DFT results

| Formula | Space group | System | Theory | Remark | Result |
|---|---|---|---|---|---|
| 211 MAX phase Hf2AlC | - | - | DFT (LDA) | - | near-Fermi-level density of states (DOS, window half-width ≈ 0.2 eV) 0.310 states/eV per atom |
| monoclinic SrCaCo4GaB3 | No. 5 | - | DFT-HSE06 | - | near-Fermi-level density of states (DOS, window half-width ≈ 0.4 eV) 0.142 states/eV per atom |
| (110)-oriented tetragonal CrAl4 surface | No. 87 | 9.1 Å slab | r2SCAN+SOC | doubtful: it includes the strain energy of another functional's geometry | surface energy per unit area 1.49 J/m2 |
| TaMnTe2 | - | V_Te (q = 0) (4-fold site) in a sheet, 32-atom simulation cell | DFT-HSE06 | doubtful: the k-mesh, or the interpolation on it, may be too coarse | net magnetic moment of the simulation cell (spin only) 18.05 μB |
| rhombohedral K3Au3As2 | No. 166 | V_As (q = 0), 32-atom simulation cell | DFT-r2SCAN | - | mean outward NN displacement Δr around the defect 0.094 Å; largest displacement magnitude among host-lattice atoms 0.400 Å |
| chalcopyrite AgAlS2 | I-42d | Ni substituting for Ag, 1 in 8 | DFT-PBEsol | - | net magnetic moment of the simulation cell (spin only) 1 μB; largest local spin magnetic moment μ_spin 0.747 μB |
| orthorhombic GaAl2NP2 | No. 44 | - | AFQMC | - | E_coh per atom 4.384 eV atom⁻¹ |
| tetragonal MgMnSi | No. 129 | - | DFT-PBEsol | - | bulk modulus B0 101 GPa |
| MnPbTeO6 | P312 | neutral O vacancy, 27-atom cell, from the pure elements | DFT-PBEsol | not the ground state | formation energy E_f 2.61 eV |
| tetragonal HfFe4Ge2 | No. 136 | V_Ge (q = 0), 28-atom simulation cell | PBEsol+DMFT | - | maximum dynamically screened moment of a d shell in the paramagnetic state 1.741 μB; largest instantaneous d-shell magnetic moment 2.352 μB |
| monoclinic CaNi4Al8 | No. 12 | V_Al (q = 0) (10-fold site), 26-site supercell, all Δμ = 0 relative to the elemental phases | DFT-HSE06 | doubtful: it includes the strain energy of another functional's geometry | formation energy E_f 2.24 eV |
| orthorhombic Zr3Ir2NiZnAl2 | No. 38 | - | DFT-r2SCAN | - | ΔEf -0.82 eV atom⁻¹ |
| orthorhombic Cr4FeIr4 | No. 44 | - | MACE-MPA-0 (machine-learned potential) | - | bulk modulus B0 203 GPa |
| Hf3S2Se2Te2 | C2 | neutral Hf vacancy (site 1 of 3), 27-atom cell, from the pure elements | rev-vdW-DF2 | doubtful: the cell, or its vacuum, may be too small for this result | formation energy E_f 5.38 eV |
| monoclinic ScZr5N6 | No. 12 | Sn_Zr (site 3 of 3), site fraction 1/15 | PET-OMat-S (machine-learned potential) | - | ΔE_sub 6.13 eV |
| (11-20)-oriented hexagonal NiCu3 surface | No. 187 | 7.5 Å slab | EAM (force field) | - | surface energy per unit area 2.39 J/m2 |
| monoclinic ordered Ge3.5Si1.5C2 | No. 8 | V_Ge (q = 0) (site 5 of 7), 42-atom simulation cell | HISS | - | near-Fermi-level density of states (DOS, window half-width ≈ 0.4 eV) 0.103 states/eV per atom |
| (010)-oriented orthorhombic V3Mo surface | No. 63 | 12.6 Å slab | DFT-HSE06 | - | calculated band gap Eg 0.00 eV |
| tetragonal Ca2IrPd3Ga4 | No. 115 | Ir_i (q = 0), 30-site supercell, all Δμ = 0 relative to the elemental phases | DFT-HSE06 | doubtful: it includes the strain energy of another functional's geometry | formation energy E_f 0.95 eV |
| tetragonal Ta8Cr | No. 139 | V_Ta (q = 0) (14-fold site), 27-atom simulation cell | DFT-r2SCAN | - | mean outward NN displacement Δr around the defect -0.022 Å; largest displacement magnitude among host-lattice atoms 0.164 Å |
| InGa3PAs3 | R3m | (11-20) surface, 8.1 Å film | AM05 | - | ionization energy 4.96 eV |
| (001)-oriented tetragonal TiTaSb surface | No. 139 | 14.3 Å slab | DFT-HSE06 | doubtful: it includes the strain energy of another functional's geometry | surface energy per unit area 0.86 J/m2 |
| orthorhombic InTiF5 | No. 44 | - | HSE12 | doubtful | effective mass of electrons 3.14 mₑ |
| (001)-oriented orthorhombic MoCoGe surface | No. 62 | 6.9 Å slab | DFT-r2SCAN | - | near-Fermi-level density of states (DOS, window half-width ≈ 0.2 eV) 0.898 states/eV per atom |